Simulation summary

Calculations on Ti2Ni-type Mg2Pd (r2SCAN-relaxed structure) with LAK + Boltzmann transport with a constant mean free path (remark: not checked against measurements) yield a three-axis-averaged transverse orbital Δρ/ρ(0) at Bℓ = 100 T nm (ℓ the mean free path) of 11 %, a three-axis-averaged transverse orbital Δρ/ρ(0) at Bℓ = 1000 T nm (ℓ the mean free path) of 170 %, an orbital magnetoresistance with field parallel to current (average of three axes, B times mean free path = 100 T nm) of 5.4 % and an orbital magnetoresistance with field parallel to current (average of three axes, B times mean free path = 1000 T nm) of 51 %.